Computed values

PET-MAD-S 1.6 (machine-learned potential) gives NbSi7C3Ge5 [R3m] a formation energy of 0.30 eV per atom. DFT (PBEsol) predicts that Rb4ZrTiSb4 [I222] has a formation energy of -0.43 eV per atom. PBEsol+D3(BJ) predicts that AgAl3P2Se2 [P-4m2] has a computed band gap of 1.26 eV. DFT (r2SCAN) gives SrLaO4 [C2/m] (C2/m ordering, 54% unlike pairs) a density of 4.997 g/cm³, a mean distance to the nearest neighbour of 2.028 Å, a lattice constant a of 14.60 Å, a lattice constant b of 4.076 Å, a lattice constant c of 6.976 Å and a β of the conventional cell of 111.5 °. DFT (PBEsol) predicts that Mg3GeO [Pm-3m] has a longitudinal speed of sound in a polycrystal of 6.687 km/s, a transverse speed of sound in a polycrystal of 4.107 km/s and an elastic Debye temperature of 548.4 K. MS-B86bl predicts that MoIr2Co [Amm2] has a formation energy of -0.26 eV per atom. DFT (PBEsol) gives CoPt3Ti3Al [C222] a density of 11.66 g/cm³, a mean distance to the nearest neighbour of 2.590 Å, a lattice constant a of 5.491 Å, a lattice constant b of 7.617 Å, a lattice constant c of 5.550 Å and a mean distance from the Pt site to its 12 nearest neighbours of 2.746 Å. DFT (PBEsol) predicts that CdGa4Bi4Se [R3m] (at 2 GPa) has a volume of 29.8 Å³ per atom. PBEsol+DMFT gives Cr4SiN3 [P63/mmc] (on the lattice of Cr4AlN3) a computed band gap of 0.00 eV. r2SCAN+rVV10 predicts that Co2Cu3Ni3 [Pm] (remark: doubtful: it includes the strain energy of another functional's geometry) has a formation energy of 0.07 eV per atom. hybrid DFT (HSE06) gives La2NiPtO6 [P2_1/c] (ferromagnetic) a magnetic moment of 0.20 μB per atom. PBEsol+DMFT predicts that Hf3Fe [Cmcm] (biaxially strained by +2% in the (001) plane) has a largest lasting moment of a d shell in the paramagnet of 0.242 μB, a largest instantaneous moment of a d shell of 1.752 μB and a mass enhancement of the quasiparticles of 1.123. DFT (LDA) gives Pb2Cd3SeTe4 [I4mm] (remark: doubtful: it includes the strain energy of another functional's geometry) a formation energy of -0.26 eV per atom. SevenNet-l3i5+D3(BJ) (machine-learned potential) predicts that Ba2SiOSe3 [P2_1/m] has a lowest optical phonon at the zone centre (negative if imaginary) of -63.82 cm⁻¹. HSE12s gives Nd2AlNO3 [I4mm] a magnetic moment of 0.86 μB per atom. DFT (PBEsol) gives Nb7C2N5 [Immm] (biaxially strained by +1% in the (010) plane) a volume of 10.8 Å³ per atom.